- reduced-density amorphous InGaZnO₄ (ρ = 5.24 g cm⁻³), O atom (bonded to 2 Ga and 1 Zn at 1.86 to 2.00 Å), defect-free, melt-quenched sample 2: r²SCAN (remark: such values missed their lab check; a learned potential made the glass) ¹⁷O quadrupole coupling constant (C_Q) -2.21 MHz, asymmetry parameter of the nuclear quadrupole interaction 0.68